{"formula": "SnInAuPd2", "sg": "P3m1, No. 156", "xc": "DFT-PBEsol", "density of states within about 0.4 eV of the Fermi level [states/eV per atom]": 0.401}